DFT results

| crystal | symmetry | system | method | remark | result |
|---|---|---|---|---|---|
| trigonal ordered CdSe0.8S0.2 | P3m1, No. 156 | (10-10)-oriented surface | r2SCAN+rVV10 | - | surface energy per unit area 0.45 J m-2 |
| trigonal BiIr2O6 | P-31m, No. 162 | - | DFT-r2SCAN | without spin-orbit coupling | theoretical band gap Eg 0.29 eV |